DFT results

formula & space group & method & result \\
\hline
RbNaMnBr4 & P21/m & r²SCAN+U+rVV10 & quadrupole coupling size (Na) 1.47 MHz; highest NQR line (Na) 0.734 MHz; field gradient Vzz (Mn) 1.65 ×10²¹ V/m²; field gradient's asymmetry (Mn) 0.80; quadrupole coupling size (Mn) 13.1 MHz; highest NQR line (Mn) 3.59 MHz \\
HfRb2Br4Cl2 & C2/m, monoclinic & r²SCAN+rVV10 & quadrupole coupling size (Hf) 1003 MHz; highest NQR line (Hf) 215 MHz; field gradient Vzz (Br) 12.1 ×10²¹ V/m²; field gradient's asymmetry (Br) 0.17; quadrupole coupling size (Br) 90.3 MHz; highest NQR line (Br) 45.4 MHz \\